| compound | symmetry | case | method | remark | result |
|---|---|---|---|---|---|
| hafnia | Pca2_1 | C dopant on an O site (C_O), lowest formation energy configuration for each q | r²SCAN | not checked against measurements | lowest principal value of the elastic dipole tensor for q = -2, EF = E_VBM (positive = expansive) 5.7 eV; middle eigenvalue of the elastic dipole tensor, charge state -2, EF at the valence band maximum (positive for lattice expansion) 14.6 eV; P_max(q = -2, EF = E_VBM), largest eigenvalue of the elastic dipole tensor (positive = expansion) 15.3 eV |
| 4H-silicon carbide | - | interstitial B (B_i), lowest formation energy configuration for each q | HSE | not checked against measurements | lowest principal value of the elastic dipole tensor for q = +3, EF = E_VBM (positive = expansive) -6.9 eV; middle eigenvalue of the elastic dipole tensor, charge state +3, EF at the valence band maximum (positive for lattice expansion) 6.7 eV; P_max(q = +3, EF = E_VBM), largest eigenvalue of the elastic dipole tensor (positive = expansion) 6.7 eV |